decomposition of SiCl3I* into SiCl2I* and Cl* over Si/Ti-terminated TiSi2(131) in the C54 phase (lattice constants ordered a < b < c) | rev-vdW-DF2 (remark: it probably has a faster way to split; further bonds break past the saddle) | r(Si···Cl) of the scissile bond in the transition structure 2.72 angstrom | ν_imag of the transition state (magnitude, slab frozen) 13 1/cm | net Bader charge of the adsorbate at the transition state -1.03 e | zero-point vibrational energy correction to the forward reaction barrier -0.01 eV